{"compound": "Nb8In", "space_group": "Fmmm", "method": "PBEsol", "remark": "without LO-TO splitting", "top zone-centre optical mode [cm-1]": 224}
{"compound": "CaIn2Te4", "space_group": "#87", "method": "PBEsol", "ΘD (elastic) [K]": 138.4}
{"compound": "LiFeCl4", "space_group": "Cmmm", "method": "LDA", "highest spin moment of any atom [Bohr magnetons]": 3.639}
{"compound": "AlPt2SrZn", "space_group": "#119", "method": "LAK", "density of states N(E) averaged over approximately EF ± 0.2 eV [states/eV per atom]": 0.386}